(111) surface of CoSi$_{2}$, terminated by a Si-Co-Si trilayer and initially bare, after adsorbing 8.2 S per square nanometre, removal of one surface atom as SiS(g), 1.10 nm² slab cell
functional: rev-vdW-DF2//r2SCAN+rVV10
remark: not checked against measurements; a rebuilt layer, which a real surface needn't reach; an upper bound
removal energy at the easiest site found, with any ligands taken from the surface: 3.39 eV

θ-Al2O3 (C2/m), F on O's site next to Mg on Al's site, charge +1, spin 1/2, on the O site with 3 Al at a mean 1.83 Å and the Al site with 6 O at a mean 1.93 Å, about C1 symmetry, nucleus: O with 3 Al at 1.76 to 1.89 Å, 2.95 Å from the atom with the most spin
functional: HSE06
remark: HSE06, which gave the structure, may spread the hole too far
¹⁷O HFC principal value A$_{ii}$ (lowest in magnitude): 0.51 MHz
¹⁷O HFC principal value A$_{ii}$ (second largest in magnitude): 0.58 MHz
largest-magnitude principal value of the ¹⁷O hyperfine tensor: -19.4 MHz
core-polarization contribution to the ¹⁷O isotropic hyperfine coupling constant: 5.31 MHz

Mo(110) (clean surface), C atom (bonded to 3 H and N; one of 4 alike) of intact adsorbed Zr(NEtMe)4, surface concentration Γ = 0.65 nm⁻²
functional: RPBE ΔSCF on r2SCAN+rVV10 geometries
remark: not checked against measurements
core-level C 1s binding-energy shift (relative to C bonded to 3 H and N in gaseous Zr(NEtMe)4, a mean over 4 such atoms, after adding the adsorbate-free surface's work function): -0.73 eV

layered hexagonal phase of Al$_{0.75}$Sc$_{0.25}$N with silicon on 6.25% of the cation sites and a compensating cation-vacancy concentration of 2.08% of those sites, constrained to stay flat, -2% biaxial strain relative to the wurtzite phase's (0001) plane, one Al$_{32}$Sc$_{12}$Si$_{3}$N$_{48}$ SQS cell
functional: r2SCAN
remark: not checked against measurements
film energy relative to the wurtzite-type film: 424.2 meV per formula unit

tungstenite (tungsten disulfide) (P6$_{3}$/mmc, no. 194), substitutional nitrogen impurity at the sulfur site ($\mathrm{N_{S}}$), 2H polytype, at the measured lattice, charge -1, C3v symmetry, local vibrational mode: the highest of 3
functional: r2SCAN
fraction of the mode's kinetic energy localized on the defect's N atom: 0.90
angle between the c axis and the displacement of the defect N atom: 2 degrees

amorphous oxide of Ga and Zn in the atomic ratio 1:2, O atom (bonded to 1 Ga and 2 Zn; to 1 Ga and 3 Zn without the defect; 3.24 Å from the defect) at interstitial H (charge -1; as a hydroxyl; nearest metals Ga at 2.5 Å, Zn at 2.6 Å, Zn at 2.7 Å, Zn at 2.8 Å and Ga at 2.8 Å)
functional: r2SCAN
remark: such values missed their lab check; a learned potential made the glass; metals trap two of the electrons, and in HSE06 such forms are almost never as stable as charge +1; the sign means little, as η is near 1
oxygen-17 quadrupolar coupling C_Q: -4.94 MHz
η$_{Q}$: 0.98

amorphous In2O3, O atom (bonded to 3 In; 2.83 Å from the defect) at an O vacancy holding one H (charge +1; as H on metal; the missing O was bonded to 4 In; nearest metals In at 2.1 Å, In at 2.1 Å, In at 2.4 Å, In at 2.5 Å and In at 3.5 Å)
functional: LAK on r2SCAN geometries
remark: such values missed their lab check; a learned potential made the glass
oxygen-17 quadrupolar coupling C_Q: 4.40 MHz

amorphous TiSi2O6, reaction Ti-O + NH3 → Ti-NH2 + H-O of one molecule with one Ti-O bond, at one 1.82 Å bond picked for a low transition state, with the attacked Ti bonded to 6 O, and the leaving O to 1 Si and 1 Ti at an angle of 140° to the bond
functional: r2SCAN on r2SCAN+rVV10 geometries
remark: barely checked against measurements; a learned potential made the glass; other bonds change too; probably about 0.2 eV too low, to judge by coupled cluster on molecules; the search is unsure in glasses with a metal; the attacked bond doesn't fully break
energy of the transition state with respect to the separated reactants (free molecule and glass): 0.40 eV

bare (0001) face of Ru, one impact of a neutral 5 eV Cl atom, normal incidence, impact parameter 0.77 Å to a topmost Ru and 1.30 Å to a second Ru 2.0 Å below the top, T = 0 K, at maximum force on the projectile
functional: r2SCAN molecular dynamics
remark: the total energy wasn't well conserved; one trajectory, not a mean
projectile kinetic energy: 2.26 eV

IrCl(CO)$_{3}$_ad on the IrAl(110) facet terminated by both Al and Ir and already bearing Cl adatoms at an areal density of 5.9 nm⁻², slab cell with a surface area of 1.02 nm²
functional: rev-vdW-DF2
remark: the layer rearranges into a higher form than its reference, and a lower one may exist; an adsorbed state may be short-lived
net charge of the adsorbed species by Bader analysis: -1.02 e
adsorption-induced work function change: 0.56 eV
highest harmonic vibrational frequency of the adsorbate: 2036 cm⁻¹

ζ-niobium(V) oxide, interstitial nickel ($\mathrm{Ni_{i}}$)
functional: DD-RSH-CAM
Ni–O nearest-neighbour bond length for charge +4: 1.98 Å
Ni–O nearest-neighbour bond length for charge +3: 1.91 Å
Ni–O nearest-neighbour bond length for charge +2: 1.99 Å
Ni–O nearest-neighbour bond length for charge +1: 1.97 Å
Ni–O nearest-neighbour bond length for charge 0: 1.98 Å

zinc-blende indium phosphide, oxygen–nitrogen defect pair ($\mathrm{O_{P}}$–$\mathrm{N_{P}}$), charge -1, atom: In with 1 N at 2.34 Å, 2 P at 2.73 Å and 1 O at 2.91 Å, 2.3 Å from the defect
functional: HSE06 ΔSCF on r2SCAN geometries
remark: such values missed their lab check, which had only other elements; one k-point can split like atoms by about 0.3 eV
ΔBE(In 3d) vs. defect-free bulk: -0.94 eV

MoO$_{2}$(OH)-NHMoO$_{2}$OH in water, unreacted, with the bond to be attacked shown as a dash
functional: ωB97M-V/SMD//B3LYP-D4
WBI of the Mo–N bond to the leaving group: 0.83
intrinsic atomic orbital partial charge on the central molybdenum atom: 1.90 e
IAO atomic charge on the departing N atom: -0.98 e
HOMO eigenvalue: -10.605 eV
LUMO eigenvalue (state may have diffuse character): -0.742 eV

amorphous oxide of In and Zn in the atomic ratio 1:3, Zn atom (bonded to 4 O; 3.91 Å from the defect) at interstitial H (charge -1; as H on metal; nearest metals Zn at 1.6 Å, Zn at 1.7 Å, Zn at 2.0 Å, Zn at 2.6 Å and Zn at 3.4 Å)
functional: r2SCAN
remark: such values missed their lab check; a learned potential made the glass; usually not the lowest form at this charge
⁶⁷Zn quadrupole coupling constant (C_Q): 14.7 MHz
η$_{Q}$: 0.74

indium gallium zinc oxide (ZnInGaO$_{4}$) (R3m, no. 160), substitutional iron impurity at the gallium site ($\mathrm{Fe_{Ga}}$), ordered structure, neutral charge state, 5 unpaired electrons, defect concentration 1×10²⁰ cm⁻³
functional: PBEsol (partly with r2SCAN force constants) + T-matrix and Boltzmann transport
remark: the same calculation in r2SCAN missed its lab check; leaves out scattering by the defect's spin or reorientation; the real, disordered material conducts heat much less well
average phonon-defect scattering rate at 1.5 THz due to the mass difference only: 0.023 ns⁻¹

TaNI$_{3}$* dissociation into TaI$_{3}$* and N* on the N-terminated ε-TaN(10-11) surface
functional: harmonic transition-state theory on optB88-vdW//rev-vdW-DF2
remark: the same calculation in rev-vdW-DF2 missed its lab check on barriers
log₁₀ of the forward rate constant k$_{f}$ (s⁻¹) at 200 °C: -15.4
log₁₀ of the forward rate constant k$_{f}$ (s⁻¹) at 300 °C: -10.5
log₁₀ of the forward rate constant k$_{f}$ (s⁻¹) at 400 °C: -7.0
log10 of the reverse rate constant in s⁻¹ at 300 °C, per site at unit coverages: -5.3

O at the Σ9 (114)[1-10] symmetric tilt boundary in body-centred cubic W, interstitial, 4.69 solute atoms/nm²
functional: LAK + Landauer transport
remark: the same calculation in r2SCAN missed its lab check on pure metals' clean boundaries; the solute changed the boundary's structure; the functionals differ widely on the added resistance; may not be converged
solute-induced increase in specific grain boundary resistance: 0.17 fΩ m²
specific resistance: 1.72 fΩ m²
average reflection probability R: 56.8 %
Landauer conductance per unit area: 0.3306 ×10¹⁵ S/m²

ordered Mg$_{0.25}$Zn$_{0.75}$Se (P-43m, no. 215), interstitial arsenic ($\mathrm{As_{i}}$), chemically ordered alloy
functional: HSE06
remark: a lower state may be missing; the guest may have taken a host atom's site; a further charge may be stable; this method missed its lab check
most positive thermodynamically stable charge state: 3 e

transition state for gas-phase ligand exchange between WCl$_{5}$ and GeH$_{4}$ to give WHCl$_{4}$ and GeH$_{3}$Cl, via the spin-doublet route
functional: ωB97X-D3(BJ)
W···Cl separation in the bond undergoing cleavage: 2.48 Å
MBO of the breaking W–Cl bond: 0.61
Ge···H separation in the bond undergoing cleavage: 1.86 Å
MBO of the breaking Ge–H bond: 0.30
W···H separation in the nascent bond: 1.76 Å
Mayer bond order (MBO) of the W–H bond being formed: 0.59

4 layers of GaSe stacked AbbA BccB CbbC BaaB (anion sites in capitals), stacking sequence read from the bottom up, capital letters denote anions
functional: HSE06-D3(BJ) on r2SCAN+rVV10 geometries
remark: not checked against measurements
electrostatic potential difference (vacuum above minus vacuum below): -30.5 mV
out-of-plane 2D polarization (positive upward): -0.270 pC/m

ordered Hf$_{0.5}$Zr$_{0.5}$O$_{2}$ (Pc, no. 7), scandium–nitrogen defect pair ($\mathrm{Sc_{Hf}}$–$\mathrm{N_{O}}$), polar orthorhombic phase, Hf and Zr in alternate (001) planes, charge +3, at a 3-fold site of O, C1 symmetry, local vibrational mode: the highest of 2
functional: r2SCAN
remark: its lab check passed, but had no case like this
isotopic shift in harmonic frequency on replacing the defect's ¹⁴N with ¹⁵N: -22.9 cm⁻¹

amorphous multicomponent oxide with In, Ga and Zn cations in a mole ratio of 1:3:2, O atom (bonded to 2 Ga and 2 Zn; 3.08 Å from the defect) at interstitial H (charge +1; as a hydroxyl; nearest metals Ga at 2.3 Å, Zn at 2.4 Å, Zn at 2.5 Å, Zn at 2.7 Å and Ga at 2.9 Å)
functional: HSE06 on r2SCAN geometries
remark: such values missed their lab check; a learned potential made the glass; includes a lasting rearrangement of the glass
oxygen-17 quadrupolar coupling C_Q: -3.12 MHz

LiF(100) surface, ligand transfer F* + Htfac → tfac* + HF (tfac = trifluoroacetylacetonate), which hands tfac to a top Li atom (originally bonded to 5 F), 1.18 nm² slab cell
functional: r2SCAN+rVV10
remark: not checked against measurements; the ligand ends on another atom
ΔE$_{rxn}$ (separated reactants → separated products): 0.89 eV

diamond-cubic germanium, aluminum–vacancy pair ($\mathrm{Vac_{Ge}}$–$\mathrm{Al_{Ge}}$), ground-state configuration in each charge state
functional: HSE06
minimum eigenvalue of the elastic dipole tensor P(q = -2), electron chemical potential at the VBM (positive for a defect that expands the host): -24.7 eV
middle eigenvalue of the elastic dipole tensor, charge state -2, E$_{F}$ at the valence band maximum (positive for lattice expansion): -8.6 eV
highest principal component of the elastic dipole tensor, P$_{max}$ (charge state -2, Fermi level at the valence band maximum, positive for expansion of the host): -3.3 eV

monoclinic HfO2(010) between Mo(110) electrodes with 5.6 more O per nm², O atom (bonded to 1 Hf at 1.97 Å and 2 Mo at 2.00 to 2.08 Å; 4.1 Å from the defect's centre; 1.2 Å outside the electrode's outer plane) at Al on Hf's site (3.3 Å into the monoclinic HfO2(010) from the electrode's outer plane) in a stack
functional: PBEsol ΔSCF on r2SCAN geometries
remark: atoms' shifts narrowly missed their lab check; one small model of the interface; atoms move off their sites; the oxide's binding energies are probably too high
Fermi-level-referenced O 1s binding energy (calibrated with one measured line): 531.05 eV

intermediate of the gas-phase reaction Hf(N(CH3)2)3Cp + cyclo[NHSiH2NHSiH2] → Hf(NHSiH2NHSiH2N(CH3)2)(N(CH3)2)2Cp, singlet, with both the old and the new bonds, off the path; second reactant: a molecular model of a silazane ring of two Si; surface modeled: silicon nitride
functional: ωB97X-D3(BJ)
distance between the Hf and N atoms whose bond is broken in the reaction: 2.38 Å
Hf–N Mayer BO (bond cleaved in the reaction): 0.40
distance between the Si and N atoms whose bond is broken in the reaction: 1.87 Å
Si–N Mayer BO (bond cleaved in the reaction): 0.73
r(Hf–N) for the bond made in the reaction: 2.33 Å
Mayer bond order of the new Hf–N bond made by the reaction: 0.49

the reactant complex of the gas-phase protolysis AlF3 + CH3C(O)OH → Al(CH3C(O)O)F2 + HF, singlet
functional: ωB97M-V//ωB97X-D3(BJ)
remark: not checked against measurements
relative enthalpy ΔH at 298 K (isolated reactants taken as zero): -173.9 kJ/mol

three-coordinate Ge site (all three neighbors Si) close to the interface in SiO$_{2}$-covered unstrained Si$_{0.75}$Ge$_{0.25}$(001), 0.5 Å into the Si0.75Ge0.25 from interface 2, total charge 0, reaction: Ge• + H2O → Ge-OH + H
functional: r2SCAN+rVV10
remark: one path at one site in one model; the released atom ends up bonded, not free; the reactants have a lower arrangement; not checked against measurements
forward activation energy: 0.94 eV
energy of reaction (final minus initial state): 0.28 eV

interstitial Ga in amorphous Zn$_{2}$SiO$_{4}$, charge state +1, ground-state site in each structural model, averaged over models
functional: r2SCAN
remark: this method missed its lab check; a learned potential made the glass
nearest-neighbour distance from Ga: 1.84 Å

niobium-doped cubic SrTiO$_{3}$ (space group Pm-3m), 12.5% Ti-site substitution, 2.1×10²¹ cm⁻³, non-SOC calculation, ordered array of neutral impurities, host at its undoped r2SCAN lattice constants
functional: LAK on r2SCAN geometries
remark: not checked against measurements; forms that distort the whole host were lower
shift of the lowest split CBM level upon doping: -0.024 eV
spectral weight of the lowest level formed by splitting of the conduction band edge E$_{c}$: 87 %
E(2nd-lowest split CBM level, doped) − E$_{CBM}$(undoped): 0.221 eV
spectral weight carried by the second-lowest level arising from the conduction-band-edge splitting: 12 %

cubic yttria, zirconium–calcium defect pair ($\mathrm{Zr_{Y}}$–$\mathrm{Ca_{Y}}$), charge +1, spin 1/2, on the Y site with 6 O at a mean 2.28 Å and the Y site with 6 O at a mean 2.28 Å, about C1 symmetry, nucleus: Ca with 6 O at 2.34 to 2.50 Å, part of the defect, 2.5 Å from the atom with the most spin
functional: DD-PBE0 on HSE06 geometries
remark: the isotropic part lacks core polarization
isotropic ⁴³Ca hyperfine coupling a: 0.62 MHz
anisotropic ⁴³Ca hyperfine constant b (A∥ = a + 2b): -0.54 MHz

hydroxylated monoclinic HfO$_{2}$(001) surface (7.6 bridging OH/nm²), Cl atom (bonded to Hf, and to Hf of the surface) of intact adsorbed HfCl4, surface concentration Γ = 0.95 nm⁻²
functional: HSE06 ΔSCF on r2SCAN+rVV10 geometries
remark: its lab check passed, but had no case like this; partly dissociated, with a bond stretched by over 18%
Cl 2p3/2 BE (vs. E$_{vac}$ of the adsorbate-free surface, one-point calibration to experiment): 203.34 eV